{"formula": "ZrNbAl4", "sg": "F-43m", "case": "Sc substituting for Zr, 1 in 4", "xc": "OFR2", "electronic density of states near the Fermi level (within about 0.4 eV) [states/eV per atom]": 0.380}
{"formula": "Co2HfSiGe", "sg": "Cmcm", "xc": "PBEsol", "remark": "doubtful: it relaxed to a cell whose proportions differ from the given one's by over 8%", "formation energy [eV per atom]": -0.66}
{"formula": "ZnIn2S4", "sg": "P63mc", "case": "neutral In vacancy (4-fold site), 42-atom cell", "xc": "rev-vdW-DF2", "remark": "doubtful: the moment doesn't fit the electron count, so bands are partly filled on this k-mesh", "total spin moment per cell [Bohr magnetons]": 1.969, "largest on-site spin moment [Bohr magnetons]": 0.229}
{"formula": "Ag2CuTiS4 (silver copper titanium sulfide)", "sg": "No. 121", "case": "neutral vacancy on the Ag sublattice (VAg), relative to the pure elements, supercell of 40 atoms", "xc": "r2SCAN+D3(BJ)-ATM", "E_form [eV]": 1.31}
{"formula": "Cd6MgS2Te8Zn3", "sg": "No. 1", "xc": "GW (G0W0@PBEsol)", "calculated band gap [eV]": 1.36}
{"formula": "In2SiS2Se", "sg": "P-1", "case": "sheet, 1 layer", "xc": "rVV10", "cleavage energy [J m-2]": 0.45}
{"formula": "intermetallic Ag8Sn", "sg": "No. 139", "case": "Ag-site Pb (PbAg) (next to 10 Ag and 2 Sn), sublattice concentration 1/24", "xc": "HSE06", "substitution energy [eV]": 0.51}
{"formula": "SnPt3Se8 (tin platinum selenide)", "sg": "No. 164", "case": "neutral vacancy on the Se sublattice (VSe) (site 1 of 4), relative to the pure elements, supercell of 36 atoms", "xc": "PET-OMAD-S (machine-learned potential)", "remark": "doubtful: it includes the strain energy of another functional's geometry", "E_form [eV]": 1.98}
{"formula": "Pb4CdS3Se2", "sg": "R3m", "case": "(11-20) surface, 4.2 Å film", "xc": "HSE06", "EA [eV]": 2.85}
{"formula": "intermetallic TaIr4Al5", "sg": "No. 123", "xc": "r2SCAN+SOC", "electronic density of states near the Fermi level (within about 0.2 eV) [states/eV per atom]": 0.220}
{"formula": "F2MgMn2O8P2", "sg": "No. 2", "case": "P-site Sn (SnP), sublattice concentration 1/4", "xc": "mTASK", "total spin moment per cell [Bohr magnetons]": 0.998, "largest on-site spin moment [Bohr magnetons]": 3.962}
{"formula": "AsSn2Te", "sg": "No. 164", "case": "Te-site P (PTe) (site 2 of 2), sublattice concentration 1/9", "xc": "PET-OMAD-S (machine-learned potential)", "substitution energy [eV]": 0.62}
{"formula": "CaIr2B2 (calcium iridium boride)", "sg": "No. 70", "case": "(010) surface plane, film thickness 4.6 Å", "xc": "SevenNet-0 (machine-learned potential)", "surface energy γ [J m-2]": 1.47}
{"formula": "intermetallic Mg4YPt2", "sg": "No. 136", "xc": "mBEEF", "electronic density of states near the Fermi level (within about 0.4 eV) [states/eV per atom]": 0.518}
{"formula": "InCrBF6", "sg": "P1", "case": "O substituting for F (site 4 of 6), 16.7% O", "xc": "DD-RSH-CAM", "calculated maximum bandgap in the neighbourhood of the Fermi energy [eV]": 3.971, "calculated E_LUMO − E_HOMO [eV]": 3.971, "total spin moment per cell [Bohr magnetons]": 3, "largest on-site spin moment [Bohr magnetons]": 3.278}
{"formula": "LaPtAlSi2", "sg": "I4mm", "case": "(100) surface, 13.0 Å film", "xc": "r²SCAN", "electronic density of states near the Fermi level (within about 0.2 eV) [states/eV per atom]": 0.282}